Simulation summary

According to DFT-HSE06, the AgK2S4V (010) surface (No. 70) (d_slab = 6.4 Å) has a mean nearest-neighbour (NN) spacing of 2.422 Å, an extent of the slab's atomic coordinates along the surface normal of 5.083 Å and a min. internuclear distance of 2.127 Å. According to DFT-PBEsol, a (110) film of ScTiCo2 (about 8 Å thick, with Mg for the outermost Sc) has a mean nearest-neighbour (NN) spacing of 2.450 Å, a vertical height h between the lowest and highest atoms of 6.798 Å and a nearest-neighbor distance between a substituted site and the rest of the film of 2.786 Å. According to DFT-r2SCAN, the Co4NiPt (11-20) surface (No. 191) (d_slab = 8.0 Å) has a mean nearest-neighbour (NN) spacing of 2.373 Å, an extent of the slab's atomic coordinates along the surface normal of 6.048 Å and a min. internuclear distance of 2.314 Å. At the DFT-HSE06 level, the Ac2S2Te (11-20) surface (No. 164) (d_slab = 4.8 Å) shows a mean nearest-neighbour (NN) spacing of 2.893 Å, an extent of the slab's atomic coordinates along the surface normal of 2.747 Å and a min. internuclear distance of 2.787 Å. According to DFT-r2SCAN, the MgPd5Zn2 (100) surface (No. 139) (d_slab = 6.1 Å) has a mean nearest-neighbour (NN) spacing of 2.588 Å, an extent of the slab's atomic coordinates along the surface normal of 4.317 Å and a min. internuclear distance of 2.513 Å. At the DFT-r2SCAN level, the CaSb (10-10) surface (No. 194) (d_slab = 4.1 Å) shows a mean nearest-neighbour (NN) spacing of 3.062 Å, an extent of the slab's atomic coordinates along the surface normal of 1.944 Å and a min. internuclear distance of 3.062 Å. At the DFT-HSE06 level, the (110) surface of InGaSb2 (I-42d) (11.2 Å film) shows a mean nearest-neighbour (NN) spacing of 2.695 Å, an extent of the slab's atomic coordinates along the surface normal of 9.723 Å and a min. internuclear distance of 2.629 Å. At the DFT-PBEsol level, a slab model of the (100) surface of AlCa2F8 (film thickness ~13 Å, plane indexed on the ordered lattice, Ba replacing the outermost Ca atoms) shows a mean nearest-neighbour (NN) spacing of 1.988 Å, a vertical height h between the lowest and highest atoms of 11.82 Å and a nearest-neighbor distance between a substituted site and the rest of the film of 2.376 Å.